monoclinic KBaSbS<sub>4</sub> (P2<sub>1</sub>/m); r2SCAN + SOC; band gap E<sub>g</sub> including spin-orbit coupling (r2SCAN): 2.28 eV
Ti5NbNi4 (P4/mmm); DFT-r2SCAN; lightness (L*): 75; CIELAB a* (+ red, − green): 5; b*: -1; CIELAB chroma C*: 5
monoclinic V<sub>3</sub>SBr<sub>6</sub>Cl (Cm); r2SCAN+U+rVV10; minimum V–S interatomic distance: 2.34 angstrom; minimum V–Br interatomic distance: 2.52 angstrom; minimum V–Cl interatomic distance: 2.54 angstrom
Ni2Pd3O8 (C2/m); r2SCAN+U; electron band mass: 1.40 mₑ